First-principles data

When wollastonite-type CaGeO<sub>3</sub> is calculated with r2SCAN, the Frohlich coupling (hole) is 9.4 and the Frohlich coupling (electron) is 2.1.